DFT results

r2SCAN+rVV10 shifted to the HSE06 gap predicts that hexagonal LaRbSe<sub>2</sub> (P6<sub>3</sub>/mmc) has an ordinary refractive index at 589 nm of 2.41 and an index of refraction along c at a wavelength of 589 nm of 2.26.

r2SCAN+rVV10 shifted to the HSE06 gap predicts that monoclinic CaH<sub>4</sub>I<sub>2</sub>O<sub>10</sub>·4H<sub>2</sub>O (C2/c) has a refractive index n<sub>b</sub> at 589 nm of 1.70, a 589 nm refractive index for polarization 8° off the c-axis of 1.73 and a principal refractive index at 589 nm (axis close to the bc-plane normal) of 1.78.

r2SCAN shifted to the HSE06 gap predicts that monoclinic AuNaS<sub>3</sub> (C2/c) has a refractive index n<sub>b</sub> at 589 nm of 2.21, a 589 nm refractive index for polarization 9° off the c-axis of 2.34 and a principal refractive index at 589 nm (axis close to the bc-plane normal) of 2.89.

r2SCAN+U shifted to the HSE06 gap predicts that triclinic VMgP<sub>2</sub>O<sub>7</sub> (P-1) has a 589 nm refractive index for polarization 23° off the c-axis of 1.68, a refractive index at 589 nm in a direction 27° from the b axis of 1.70 and a n (λ = 589 nm, E at 16° to a) of 1.72.

r2SCAN shifted to the HSE06 gap predicts that rhombohedral NbBaF6 (No. 166) has an ordinary refractive index at 589 nm of 1.43 and an index of refraction along c at a wavelength of 589 nm of 1.41.

r2SCAN+rVV10 shifted to the HSE06 gap gives C10H22Cl4N2Pd (P21/c) a 589 nm refractive index for polarization 44° off the c-axis of 1.73, a refractive index n<sub>b</sub> at 589 nm of 1.74 and a n (λ = 589 nm, E at 45° to a) of 1.76.

r2SCAN+U shifted to the HSE06 gap gives orthorhombic CrCdTlF<sub>6</sub> (Imma) a refractive index along the a axis at 589 nm of 1.63, a refractive index n<sub>b</sub> at 589 nm of 1.66 and an index of refraction along c at a wavelength of 589 nm of 1.66.

r2SCAN+rVV10 shifted to the HSE06 gap gives triclinic Nb<sub>5</sub>Ba<sub>6</sub>S<sub>17</sub> (P1) a refractive index at 589 nm in a direction 44° from the b axis of 2.78, a n (λ = 589 nm, E at 48° to a) of 3.42 and a refractive index at 589 nm in a direction 47° from the b axis of 3.74.

r2SCAN+U shifted to the HSE06 gap predicts that monoclinic Ni<sub>3</sub>Rb<sub>2</sub>F<sub>8</sub> (C2/m) has a principal refractive index at 589 nm (axis close to the bc-plane normal) of 1.46, a 589 nm refractive index for polarization 3° off the c-axis of 1.47 and a refractive index n<sub>b</sub> at 589 nm of 1.47.

r2SCAN+rVV10 shifted to the HSE06 gap predicts that monoclinic ordered Ba<sub>0.5</sub>Ca<sub>0.5</sub>Br<sub>2</sub> (P2/c) has a 589 nm refractive index for polarization 35° off the c-axis of 1.81, a refractive index n<sub>b</sub> at 589 nm of 1.82 and a n (λ = 589 nm, E at 46° to a) of 1.83.

r2SCAN shifted to the HSE06 gap gives monoclinic BeKH<sub>3</sub> (P2<sub>1</sub>/c) an index of refraction along c at a wavelength of 589 nm of 1.60, an index of refraction for 589 nm light polarized perpendicular to the bc-plane of 1.61 and a refractive index n<sub>b</sub> at 589 nm of 1.62.

r2SCAN shifted to the HSE06 gap gives LaBiO4 (P21/c) a refractive index n<sub>b</sub> at 589 nm of 2.37, a n (λ = 589 nm, E at 35° to a) of 2.37 and a 589 nm refractive index for polarization 44° off the c-axis of 2.46.

r2SCAN shifted to the HSE06 gap gives Ca3Sn2 (P43212) an ordinary refractive index at 589 nm of 3.77 and an index of refraction along c at a wavelength of 589 nm of 3.16.

r2SCAN+rVV10 shifted to the HSE06 gap gives orthorhombic CaBa<sub>2</sub>Te<sub>3</sub> (Fddd) a refractive index along the a axis at 589 nm of 2.60, a refractive index n<sub>b</sub> at 589 nm of 2.59 and an index of refraction along c at a wavelength of 589 nm of 2.59.

r2SCAN+rVV10 shifted to the HSE06 gap gives orthorhombic RbGe<sub>2</sub>Br<sub>5</sub> (Cmcm) a refractive index along the a axis at 589 nm of 3.79, a refractive index n<sub>b</sub> at 589 nm of 2.24 and an index of refraction along c at a wavelength of 589 nm of 2.55.

r2SCAN shifted to the HSE06 gap gives wolframite-type TaInO<sub>4</sub> a refractive index n<sub>b</sub> at 589 nm of 2.06, a 589 nm refractive index for polarization 34° off the c-axis of 2.10 and a n (λ = 589 nm, E at 36° to a) of 2.13.